Simulation summary

Mo3Ta5(010) slab (C2/m), 6.4 Å film by HISS (remark: doubtful: it includes the strain energy of another functional's geometry) => E_surf 3.6 J/m^2
Ni4Pt3Co2Mn3 (P4mm), point defect Ag_Ni (next to 4 Mn, 4 Ni and 4 Pt), 12.5% Ag by PBEsol+DMFT => max. long-lived d moment (PM state) 3.791 μ_B, maximum equal-time d-shell moment 3.908 μ_B
GaTi4C2 (Cmcm), neutral point defect Va_Ti (14-fold site), 42-atom cell by r2SCAN => mean density of states in a window of roughly ±0.4 eV centred on EF 0.504 states/eV per atom
Ir2TaTi5 (P-4m2), neutral point defect Ti_Ta, 32-atom cell, from the pure elements by HSE06 (remark: doubtful: it includes the strain energy of another functional's geometry) => formation enthalpy 0.0 eV
ZnPdTi2 (F-43m) by HSE06 => mean density of states in a window of roughly ±0.4 eV centred on EF 0.625 states/eV per atom, spin polarization near EF 31.05 %, maximum local spin moment 1.368 μ_B
RuMgO4, thin film exposing the (001) face, about 8 Å thick ({101} on the underlying tetragonal axes), with S for the outermost O by PBEsol+DMFT => max. long-lived d moment (PM state) 1.377 μ_B, maximum equal-time d-shell moment 2.063 μ_B
Bi2Ga2Ni4ZrHf3 (C2) by r2SCAN => direction-averaged hole mass mh (harmonic mean) 0.517 m0
calcium orthostannate (Pbam), point defect Ba_Ca, 1 in 8 by PBEsol => substitution energy 1.5 eV